DFT results

1. CdSiN₂ (I4̄2d, no. 122), evaluated at temperature T = 600 K: DFT (r2SCAN) lattice thermal conductivity 11 W/(m K), κ_lat without phonon-isotope scattering 11 W/(m K), lattice thermal conductivity κ_L for 100 nm grains 5.5 W/(m K), phonon thermal diffusivity 3.5 mm²/s, volumetric specific heat at constant volume 3.09 MJ/(m³ K), heat-capacity-weighted mean anharmonic linewidth relative to frequency (%) 1.8
2. Sr₃SmRhO₆ (R3̄c, no. 167), evaluated at temperature T = 300 K: DFT (r2SCAN) lattice thermal conductivity 4.8 W/(m K), κ_lat without phonon-isotope scattering 4.8 W/(m K), lattice thermal conductivity κ_L for 100 nm grains 3.5 W/(m K), phonon thermal diffusivity 2.0 mm²/s, volumetric specific heat at constant volume 2.40 MJ/(m³ K), heat-capacity-weighted mean anharmonic linewidth relative to frequency (%) 1.9